Computed values

the gas-phase oxidative addition Rh(acac) + HF → RhH(acac)F, acac: acetylacetonate | transition-state theory with Eckart tunneling on ωB97M-V//ωB97X-D3(BJ) (remark: this method missed its lab check on rates; a ground state's spin is unsure; needs a change of spin, so may be far slower; another path, which needs no crossing of spins, may set the rate; may be far slower at low pressure) | log10 of the high-pressure-limit rate constant (cm³ molecule⁻¹ s⁻¹) for the singlet pathway at 100 °C -14.5 | log10 of the high-pressure-limit rate constant (cm³ molecule⁻¹ s⁻¹) for the singlet pathway at 200 °C -14.3 | log10 of the high-pressure-limit rate constant (cm³ molecule⁻¹ s⁻¹) for the singlet pathway at 300 °C -14.2 | log10 of the high-pressure-limit rate constant (cm³ molecule⁻¹ s⁻¹) for the singlet pathway at 400 °C -14.1
gas-phase abstraction Mo((CH3)3CN)2(N(CH3)2)2 + CH3 → Mo(CH3C(CH2)(CH3)N)((CH3)3CN)(N(CH3)2)2 + CH4 | transition-state theory with Eckart tunneling on ωB97M-V//ωB97X-D3(BJ) (remark: not checked against measurements) | log₁₀ of the rate coefficient in cm³ molecule⁻¹ s⁻¹ at 100 °C in the high-pressure limit -19.6 | log₁₀ of the rate coefficient in cm³ molecule⁻¹ s⁻¹ at 200 °C in the high-pressure limit -18.5 | log₁₀ of the rate coefficient in cm³ molecule⁻¹ s⁻¹ at 300 °C in the high-pressure limit -17.6 | log₁₀ of the rate coefficient in cm³ molecule⁻¹ s⁻¹ at 400 °C in the high-pressure limit -17.0
homogeneous gas reaction in which HfH3(CH3O) and SiH4 swap ligands to yield HfH4 and SiH3OCH3 | transition-state theory with Eckart tunneling on CCSD(T)//ωB97X-D3(BJ) (remark: not checked against measurements; in ωB97M-V at 300 °C it's limited by the products' separation, so only an upper bound; its basis overbinds saddles with such heavy atoms, so the barrier is probably too low) | log₁₀ of the rate coefficient in cm³ molecule⁻¹ s⁻¹ at 100 °C in the high-pressure limit -30.0 | log₁₀ of the rate coefficient in cm³ molecule⁻¹ s⁻¹ at 200 °C in the high-pressure limit -25.5 | log₁₀ of the rate coefficient in cm³ molecule⁻¹ s⁻¹ at 300 °C in the high-pressure limit -22.6 | log₁₀ of the rate coefficient in cm³ molecule⁻¹ s⁻¹ at 400 °C in the high-pressure limit -20.5
the gas-phase ligand exchange Ti(CH3)2Cp2 + AlCl3 → Ti(CH3)2CpCl + AlCpCl2 | transition-state theory with Eckart tunneling on PBE0-D3(BJ)//ωB97X-D3(BJ) (remark: not checked against measurements; a lower saddle may exist) | log₁₀ of the rate coefficient in cm³ molecule⁻¹ s⁻¹ at 100 °C in the high-pressure limit -16.8 | log₁₀ of the rate coefficient in cm³ molecule⁻¹ s⁻¹ at 200 °C in the high-pressure limit -16.4 | log₁₀ of the rate coefficient in cm³ molecule⁻¹ s⁻¹ at 300 °C in the high-pressure limit -16.2 | log₁₀ of the rate coefficient in cm³ molecule⁻¹ s⁻¹ at 400 °C in the high-pressure limit -16.0
the gas-phase oxidative addition NiCl2 + CH4 → NiH(CH3)Cl2 | transition-state theory with Eckart tunneling on PW6B95-D3(BJ)//ωB97X-D3(BJ) (remark: the same calculation in ωB97M-V missed its lab check on rates; needs a change of spin, so may be far slower; may be far slower at low pressure; a path in another spin may be far faster) | decadic logarithm of the infinite-pressure rate coefficient in cm³ s⁻¹ molecule⁻¹ for the triplet route at 100 °C -48.9 | decadic logarithm of the infinite-pressure rate coefficient in cm³ s⁻¹ molecule⁻¹ for the triplet route at 200 °C -40.6 | decadic logarithm of the infinite-pressure rate coefficient in cm³ s⁻¹ molecule⁻¹ for the triplet route at 300 °C -35.2 | decadic logarithm of the infinite-pressure rate coefficient in cm³ s⁻¹ molecule⁻¹ for the triplet route at 400 °C -31.4
the gas-phase protolysis SiH(N(CH3)2)3 + HCOOH → SiH(N(CH3)2)2(OCHO) + HN(CH3)2 | transition-state theory with Eckart tunneling on PW6B95-D3(BJ)//ωB97X-D3(BJ) (remark: the same calculation in ωB97M-V missed its lab check on rates; overstated, as the saddle lies below the reactants) | log₁₀ of the rate coefficient in cm³ molecule⁻¹ s⁻¹ at 100 °C in the high-pressure limit -12.9 | log₁₀ of the rate coefficient in cm³ molecule⁻¹ s⁻¹ at 200 °C in the high-pressure limit -13.4 | log₁₀ of the rate coefficient in cm³ molecule⁻¹ s⁻¹ at 300 °C in the high-pressure limit -13.7 | log₁₀ of the rate coefficient in cm³ molecule⁻¹ s⁻¹ at 400 °C in the high-pressure limit -13.9
gas-phase conversion of GeH4 to GeH3SCH3 via protonolysis by CH3SH with release of H2 | transition-state theory with Eckart tunneling on r2SCAN-D4//ωB97X-D3(BJ) (remark: the same calculation in ωB97M-V missed its lab check on rates) | log₁₀ of the rate coefficient in cm³ molecule⁻¹ s⁻¹ at 100 °C in the high-pressure limit -38.4 | log₁₀ of the rate coefficient in cm³ molecule⁻¹ s⁻¹ at 200 °C in the high-pressure limit -33.3 | log₁₀ of the rate coefficient in cm³ molecule⁻¹ s⁻¹ at 300 °C in the high-pressure limit -29.7 | log₁₀ of the rate coefficient in cm³ molecule⁻¹ s⁻¹ at 400 °C in the high-pressure limit -27.1
the gas-phase oxidative addition Ir(acac)(cod) + SiH2Cl2 → IrH(SiHCl2)(acac)(cod), acac: acetylacetonate, cod: 1,5-cyclooctadiene | transition-state theory with Eckart tunneling on PW6B95-D3(BJ)//ωB97X-D3(BJ) (remark: the same calculation in ωB97M-V missed its lab check on rates; overstated, as the saddle lies below the reactants; may be far slower at low pressure) | log₁₀ of the rate coefficient in cm³ molecule⁻¹ s⁻¹ at 100 °C in the high-pressure limit -16.2 | log₁₀ of the rate coefficient in cm³ molecule⁻¹ s⁻¹ at 200 °C in the high-pressure limit -16.2 | log₁₀ of the rate coefficient in cm³ molecule⁻¹ s⁻¹ at 300 °C in the high-pressure limit -16.1 | log₁₀ of the rate coefficient in cm³ molecule⁻¹ s⁻¹ at 400 °C in the high-pressure limit -16.0
gas-phase ligand exchange MoH2(EtCp)2 + AlH3 → MoH3(EtCp) + AlH2(EtCp) | transition-state theory with Eckart tunneling on r2SCAN-D4//ωB97X-D3(BJ) (remark: not checked against measurements; in ωB97M-V at 300 °C it's limited by the products' separation, so only an upper bound; needs a change of spin, so may be far slower) | decadic logarithm of the infinite-pressure rate coefficient in cm³ s⁻¹ molecule⁻¹ for the triplet route at 100 °C -36.0 | decadic logarithm of the infinite-pressure rate coefficient in cm³ s⁻¹ molecule⁻¹ for the triplet route at 200 °C -29.3 | decadic logarithm of the infinite-pressure rate coefficient in cm³ s⁻¹ molecule⁻¹ for the triplet route at 300 °C -25.0 | decadic logarithm of the infinite-pressure rate coefficient in cm³ s⁻¹ molecule⁻¹ for the triplet route at 400 °C -21.9
homogeneous gas reaction in which WF6 and GeH4 swap ligands to yield WHF5 and GeH3F | transition-state theory with Eckart tunneling on CCSD(T)//ωB97X-D3(BJ) (remark: not checked against measurements; its basis overbinds saddles with such heavy atoms, so the barrier is probably too low) | log₁₀ of the rate coefficient in cm³ molecule⁻¹ s⁻¹ at 100 °C in the high-pressure limit -32.4 | log₁₀ of the rate coefficient in cm³ molecule⁻¹ s⁻¹ at 200 °C in the high-pressure limit -28.2 | log₁₀ of the rate coefficient in cm³ molecule⁻¹ s⁻¹ at 300 °C in the high-pressure limit -25.5 | log₁₀ of the rate coefficient in cm³ molecule⁻¹ s⁻¹ at 400 °C in the high-pressure limit -23.5
the gas-phase reaction Ru(cyclo[CHCHCHCHN])(EtCp) + C6H5OH → Ru(OC6H5)(cyclo[CHCHCHCHN]) + EtCpH, second reactant: a molecular model of a phenolic hydroxyl; surface modeled: an oxidised carbon mask, or a resist; EtCpH: 1-ethylcyclopentadiene | transition-state theory with Eckart tunneling on ωB97M-V//ωB97X-D3(BJ) (remark: not checked against measurements; part of the path wasn't followed, so the barrier may be higher) | log₁₀ of the rate coefficient in cm³ molecule⁻¹ s⁻¹ at 100 °C in the high-pressure limit -42.2 | log₁₀ of the rate coefficient in cm³ molecule⁻¹ s⁻¹ at 200 °C in the high-pressure limit -36.6 | log₁₀ of the rate coefficient in cm³ molecule⁻¹ s⁻¹ at 300 °C in the high-pressure limit -33.0 | log₁₀ of the rate coefficient in cm³ molecule⁻¹ s⁻¹ at 400 °C in the high-pressure limit -30.4
homogeneous gas reaction in which WH(O)Cl3 and AlH3 swap ligands to yield WH2(O)Cl2 and AlH2Cl | transition-state theory with Eckart tunneling on PBE0-D3(BJ)//ωB97X-D3(BJ) (ωB97X-V for some structures) (remark: not checked against measurements; overstated, as the saddle lies below the reactants) | log₁₀ of the rate coefficient in cm³ molecule⁻¹ s⁻¹ at 100 °C in the high-pressure limit -11.5 | log₁₀ of the rate coefficient in cm³ molecule⁻¹ s⁻¹ at 200 °C in the high-pressure limit -11.8 | log₁₀ of the rate coefficient in cm³ molecule⁻¹ s⁻¹ at 300 °C in the high-pressure limit -11.9 | log₁₀ of the rate coefficient in cm³ molecule⁻¹ s⁻¹ at 400 °C in the high-pressure limit -12.0
gas-phase conversion of WBr5 to WBr4I via protonolysis by HI with release of HBr | transition-state theory with Eckart tunneling on PBE0-D3(BJ)//ωB97X-D3(BJ) (remark: the same calculation in ωB97M-V missed its lab check on rates; strong spin-orbit coupling is left out) | log₁₀ of the rate coefficient in cm³ molecule⁻¹ s⁻¹ at 100 °C in the high-pressure limit -14.5 | log₁₀ of the rate coefficient in cm³ molecule⁻¹ s⁻¹ at 200 °C in the high-pressure limit -14.4 | log₁₀ of the rate coefficient in cm³ molecule⁻¹ s⁻¹ at 300 °C in the high-pressure limit -14.3 | log₁₀ of the rate coefficient in cm³ molecule⁻¹ s⁻¹ at 400 °C in the high-pressure limit -14.2
gas-phase reaction Rh(Me-amd)(CO)2 + GeH4 → RhH(Me-amd)(GeH3)(CO)2, Me-amd: N,N'-dimethylacetamidinate | transition-state theory with Eckart tunneling on PW6B95-D3(BJ)//ωB97X-D3(BJ) (remark: the same calculation in ωB97M-V missed its lab check on rates; may be far slower at low pressure) | log₁₀ of the rate coefficient in cm³ molecule⁻¹ s⁻¹ at 100 °C in the high-pressure limit -20.3 | log₁₀ of the rate coefficient in cm³ molecule⁻¹ s⁻¹ at 200 °C in the high-pressure limit -18.9 | log₁₀ of the rate coefficient in cm³ molecule⁻¹ s⁻¹ at 300 °C in the high-pressure limit -18.0 | log₁₀ of the rate coefficient in cm³ molecule⁻¹ s⁻¹ at 400 °C in the high-pressure limit -17.3
gas-phase conversion of Ta(CH3)3Cl2 to Ta(CH3)2Cl2I via protonolysis by HI with release of CH4 | transition-state theory with Eckart tunneling on CCSD(T)//ωB97X-D3(BJ) (remark: the same calculation in ωB97M-V missed its lab check on rates; its basis overbinds saddles with such heavy atoms, so the barrier is probably too low) | log₁₀ of the rate coefficient in cm³ molecule⁻¹ s⁻¹ at 100 °C in the high-pressure limit -17.8 | log₁₀ of the rate coefficient in cm³ molecule⁻¹ s⁻¹ at 200 °C in the high-pressure limit -16.9 | log₁₀ of the rate coefficient in cm³ molecule⁻¹ s⁻¹ at 300 °C in the high-pressure limit -16.3 | log₁₀ of the rate coefficient in cm³ molecule⁻¹ s⁻¹ at 400 °C in the high-pressure limit -15.9
the gas-phase protolysis SiCl(CH3)3 + HI → SiClI(CH3)2 + CH4 | transition-state theory with Eckart tunneling on r2SCAN-D4//ωB97X-D3(BJ) (remark: the same calculation in ωB97M-V missed its lab check on rates) | log₁₀ of the rate coefficient in cm³ molecule⁻¹ s⁻¹ at 100 °C in the high-pressure limit -32.4 | log₁₀ of the rate coefficient in cm³ molecule⁻¹ s⁻¹ at 200 °C in the high-pressure limit -28.4 | log₁₀ of the rate coefficient in cm³ molecule⁻¹ s⁻¹ at 300 °C in the high-pressure limit -25.7 | log₁₀ of the rate coefficient in cm³ molecule⁻¹ s⁻¹ at 400 °C in the high-pressure limit -23.9
the gas-phase ligand exchange MoO(CH3)2Cl2 + Al(CH3)3 → MoO(CH3)3Cl + Al(CH3)2Cl | transition-state theory with Eckart tunneling on r2SCAN-D4//ωB97X-D3(BJ) (ωB97X-V for some structures) (remark: not checked against measurements; overstated, as the saddle lies below the reactants) | log₁₀ of the rate coefficient in cm³ molecule⁻¹ s⁻¹ at 100 °C in the high-pressure limit -12.8 | log₁₀ of the rate coefficient in cm³ molecule⁻¹ s⁻¹ at 200 °C in the high-pressure limit -13.5 | log₁₀ of the rate coefficient in cm³ molecule⁻¹ s⁻¹ at 300 °C in the high-pressure limit -13.8 | log₁₀ of the rate coefficient in cm³ molecule⁻¹ s⁻¹ at 400 °C in the high-pressure limit -14.1
gas-phase conversion of WH3F3 to WH4F2 via protonolysis by H2 with release of HF | transition-state theory with Eckart tunneling on PW6B95-D3(BJ)//ωB97X-D3(BJ) (remark: the same calculation in ωB97M-V missed its lab check on rates) | log₁₀ of the rate coefficient in cm³ molecule⁻¹ s⁻¹ at 100 °C in the high-pressure limit -29.2 | log₁₀ of the rate coefficient in cm³ molecule⁻¹ s⁻¹ at 200 °C in the high-pressure limit -25.6 | log₁₀ of the rate coefficient in cm³ molecule⁻¹ s⁻¹ at 300 °C in the high-pressure limit -23.3 | log₁₀ of the rate coefficient in cm³ molecule⁻¹ s⁻¹ at 400 °C in the high-pressure limit -21.6
gas-phase protolytic ligand exchange between TaBr5 and HN(CH3)2 forming Ta(N(CH3)2)Br4 and HBr | transition-state theory with Eckart tunneling on ωB97M-V//ωB97X-D3(BJ) (remark: this method missed its lab check on rates; part of the path wasn't followed, so the barrier may be higher) | log₁₀ of the rate coefficient in cm³ molecule⁻¹ s⁻¹ at 100 °C in the high-pressure limit -20.0 | log₁₀ of the rate coefficient in cm³ molecule⁻¹ s⁻¹ at 200 °C in the high-pressure limit -19.0 | log₁₀ of the rate coefficient in cm³ molecule⁻¹ s⁻¹ at 300 °C in the high-pressure limit -18.4 | log₁₀ of the rate coefficient in cm³ molecule⁻¹ s⁻¹ at 400 °C in the high-pressure limit -17.9
homogeneous gas reaction in which WH2(O)F2 and SiH4 swap ligands to yield WH3(O)F and SiH3F | transition-state theory with Eckart tunneling on CCSD(T)//ωB97X-D3(BJ) (ωB97X-V for some structures) (remark: not checked against measurements; its basis overbinds saddles with such heavy atoms, so the barrier is probably too low) | log₁₀ of the rate coefficient in cm³ molecule⁻¹ s⁻¹ at 100 °C in the high-pressure limit -18.9 | log₁₀ of the rate coefficient in cm³ molecule⁻¹ s⁻¹ at 200 °C in the high-pressure limit -17.8 | log₁₀ of the rate coefficient in cm³ molecule⁻¹ s⁻¹ at 300 °C in the high-pressure limit -17.0 | log₁₀ of the rate coefficient in cm³ molecule⁻¹ s⁻¹ at 400 °C in the high-pressure limit -16.4
the gas-phase protolysis Ti(CH3)Cl3 + CH3OH → Ti(CH3O)Cl3 + CH4 | transition-state theory with Eckart tunneling on CCSD(T)//ωB97X-D3(BJ) (remark: the same calculation in ωB97M-V missed its lab check on rates; its basis overbinds saddles with such heavy atoms, so the barrier is probably too low) | log₁₀ of the rate coefficient in cm³ molecule⁻¹ s⁻¹ at 100 °C in the high-pressure limit -19.2 | log₁₀ of the rate coefficient in cm³ molecule⁻¹ s⁻¹ at 200 °C in the high-pressure limit -18.3 | log₁₀ of the rate coefficient in cm³ molecule⁻¹ s⁻¹ at 300 °C in the high-pressure limit -17.7 | log₁₀ of the rate coefficient in cm³ molecule⁻¹ s⁻¹ at 400 °C in the high-pressure limit -17.2
the gas-phase protolysis Ru(C2H5)Cp(CO)2 + HBr → Ru(C2H5)Br(CO)2 + CpH | transition-state theory with Eckart tunneling on ωB97M-V//ωB97X-D3(BJ) (remark: this method missed its lab check on rates) | log₁₀ of the rate coefficient in cm³ molecule⁻¹ s⁻¹ at 100 °C in the high-pressure limit -31.1 | log₁₀ of the rate coefficient in cm³ molecule⁻¹ s⁻¹ at 200 °C in the high-pressure limit -27.5 | log₁₀ of the rate coefficient in cm³ molecule⁻¹ s⁻¹ at 300 °C in the high-pressure limit -25.1 | log₁₀ of the rate coefficient in cm³ molecule⁻¹ s⁻¹ at 400 °C in the high-pressure limit -23.3
the gas-phase protolysis Zn(C2H5)(OH) + H2O → Zn(OH)2 + C2H6 | transition-state theory with Eckart tunneling on r2SCAN-D4//ωB97X-D3(BJ) (remark: the same calculation in ωB97M-V missed its lab check on rates) | log₁₀ of the rate coefficient in cm³ molecule⁻¹ s⁻¹ at 100 °C in the high-pressure limit -23.3 | log₁₀ of the rate coefficient in cm³ molecule⁻¹ s⁻¹ at 200 °C in the high-pressure limit -21.3 | log₁₀ of the rate coefficient in cm³ molecule⁻¹ s⁻¹ at 300 °C in the high-pressure limit -19.9 | log₁₀ of the rate coefficient in cm³ molecule⁻¹ s⁻¹ at 400 °C in the high-pressure limit -18.9
homogeneous gas reaction in which Nb(CH3)3F2 and Al(CH3)3 swap ligands to yield Nb(CH3)4F and Al(CH3)2F | transition-state theory with Eckart tunneling on PW6B95-D3(BJ)//ωB97X-D3(BJ) (remark: not checked against measurements) | log₁₀ of the rate coefficient in cm³ molecule⁻¹ s⁻¹ at 100 °C in the high-pressure limit -17.6 | log₁₀ of the rate coefficient in cm³ molecule⁻¹ s⁻¹ at 200 °C in the high-pressure limit -17.0 | log₁₀ of the rate coefficient in cm³ molecule⁻¹ s⁻¹ at 300 °C in the high-pressure limit -16.6 | log₁₀ of the rate coefficient in cm³ molecule⁻¹ s⁻¹ at 400 °C in the high-pressure limit -16.3